DFT results

## ordered BiAsS<sub>0.5</sub>Te<sub>2.5</sub> in R3m
r²SCAN+rVV10 results
formation energy per atom: -0.13 eV per atom

## Ba2MgTe2I2 in I4/mmm
r²SCAN results
formation energy per atom: -1.77 eV per atom